Simulation summary

Task: estimate the mBEEF result for Si3GeSn2 [P3m1].
Answer: DOS within ~0.4 eV of E_F 0.145 states/eV per atom